Computed values

Q: What does r2SCAN+rVV10 give for a top La atom (originally bonded to 8 Cl) carrying 1 N2H4 on LaCl<sub>3</sub>(10-10) (1.96 nm² cell)?
A: The Bader charge of the La atom is 2.13 e, the total Bader charge of the ligands is 0.09 e, the outward displacement of the La atom is 0.15 Å, the length of the La atom's shortest bond to the surface is 2.92 Å and the number of the La atom's remaining bonds to the surface is 8.

Task: estimate the PBEsol result for La on Ti's site in a stack of monoclinic HfO<sub>2</sub>(010) between TiN(001) electrodes with 7.5 more O per nm² (in the electrode's outer plane at interface 1, at a site bonded to 5 N + 1 O, 9.4×10¹³ per cm²) (remark: one site in one model).
Answer: Bader charge of the La atom 1.89 e